| Crystal | Symmetry | Theory | Mean electron effective mass [electron masses] |
|---|---|---|---|
| monoclinic Nb₂AlScO₈ | Cm, #8 | GGA-PBE | 1.17 |